{"compound": "trigonal CsSnPO₄", "space_group": "No. 147", "method": "DFT-r2SCAN", "volume [Å³/atom]": 18.7}